Computed values

LiIrS2 (P3m1) by DFT-PBEsol → volume 16.9 Å³ per atom
HfV2SSe5 (P3m1) by rVV10 → volume 22.1 Å³ per atom